First-principles data

LDA gives CdZr<sub>2</sub>Al (P4/mmm) a K<sub>0</sub> of 112 GPa.

PET-OMat-S (machine-learned potential) gives YAuAg (Cmcm) a K<sub>0</sub> of 82 GPa.

r2SCAN gives Co<sub>4</sub>Pt<sub>2</sub>Ni<sub>2</sub>AlSi<sub>3</sub> (Fmm2) a K<sub>0</sub> of 192 GPa.

PBEsol predicts that TaZrN<sub>2</sub> (P-62m) has a K<sub>0</sub> of 293 GPa.

MACE-MPA-0 (machine-learned potential) predicts that Cu<sub>3</sub>Rh<sub>4</sub>Ge<sub>2</sub> (P-3m1) has a K<sub>0</sub> of 185 GPa.

PBEsol gives Nb<sub>2</sub>Cr<sub>3</sub>Mo (R-3m) a K<sub>0</sub> of 241 GPa.

PET-OMAD-S (machine-learned potential) gives Pb<sub>7</sub>S<sub>3</sub>Se<sub>4</sub> (R3m) a K<sub>0</sub> of 50 GPa.

SOGGA predicts that Sc<sub>2</sub>FeCuCo<sub>4</sub>C<sub>2</sub> (I4/mmm) has a K<sub>0</sub> of 226 GPa.